Relaxed structures from a DFT study of a free-standing (0001) film of 4 cation layers cut from hexagonal (P-3m1) La2O3; indexed on a 3.9 × 3.9 × 6.1 Å cell, 2×2 cell, with 1 × (O replaced by 2 F) on each face per 53 Å² cell

They can include metastable forms, forms that only their symmetry keeps from distorting, and reference structures, such as a clean host or a free molecule. Many lattices were held, and may come from another functional. Learned potentials proposed many of the starting structures, and made any amorphous part.

A film (4 F, 16 La and 22 O atoms), relaxed in r2SCAN+rVV10:
42
Lattice="7.8549 0 0 3.9274 6.8025 0 0 0 25.9" pbc="T T F"
F 2.024 3.048 6.99
F 5.894 1.166 7.51
O 7.739 4.595 7.794
O 4.076 4.561 7.977
La 3.858 2.37 8.387
La 7.963 2.404 8.365
La 9.819 5.549 8.396
O 1.991 1.066 8.767
La 5.952 5.545 8.775
O 6.021 3.201 9.812
O 9.738 3.642 9.931
O 8.211 6.602 9.964
O 11.458 6.678 10.014
La 1.957 1.147 11.383
La 5.897 1.085 11.357
La 7.934 4.54 11.538
La 3.857 4.567 11.489
O 5.912 5.665 11.913
O 3.861 2.275 11.984
O 7.931 2.272 12.116
O 9.808 5.605 12.283
O 5.898 1.163 13.752
O 1.983 1.08 13.947
O 4.017 4.543 13.911
O 7.802 4.521 14.212
La 7.809 2.154 14.519
La 3.984 2.232 14.587
La 9.874 5.746 14.609
La 5.827 5.71 14.667
O 7.663 0.099 15.95
O 4.307 0.186 16.087
O 5.799 3.086 16.142
O 2.207 3.452 16.208
La 7.882 4.423 17.142
O 5.978 5.64 17.32
La 5.942 1.147 17.68
La 3.966 4.448 17.679
La 1.931 1.146 17.753
O 7.905 2.426 18.087
O 3.938 2.26 18.432
F 9.611 5.504 18.356
F 4.064 6.608 18.91

A film (4 F, 16 La and 22 O atoms), relaxed in r2SCAN+rVV10:
42
Lattice="7.8549 0 0 3.9274 6.8025 0 0 0 25.9" pbc="T T F"
F 6.029 3.521 7.01
O 2.003 1.201 7.392
F 5.92 0.926 7.467
La 5.889 5.762 8.15
La 3.95 2.341 8.223
La 7.941 2.32 8.187
O 3.865 4.69 8.183
O 7.901 4.664 8.573
La 9.871 5.778 8.813
O 7.961 0.444 9.643
O 3.916 0.515 9.751
O 2.054 3.074 9.797
O 5.792 3.146 10.103
La 1.977 1.148 11.201
La 7.787 4.384 11.245
O 9.831 5.649 11.302
La 3.965 4.362 11.356
La 5.841 1.201 11.495
O 5.892 5.651 11.897
O 7.91 2.216 12.174
O 3.828 2.204 12.271
O 7.955 4.601 13.629
O 3.873 4.588 13.726
O 5.891 1.153 14.003
La 5.941 5.603 14.404
La 7.818 2.442 14.544
O 1.952 1.154 14.599
La 3.996 2.419 14.654
La 9.805 5.656 14.698
O 5.991 3.658 15.796
O 9.725 3.728 16.101
O 7.869 6.29 16.15
O 3.822 6.358 16.258
La 1.911 1.025 17.086
O 3.881 2.141 17.325
La 5.892 1.039 17.75
O 7.915 2.111 17.717
La 3.842 4.484 17.714
La 7.832 4.461 17.676
F 5.863 5.877 18.433
O 9.779 5.601 18.508
F 5.753 3.281 18.89
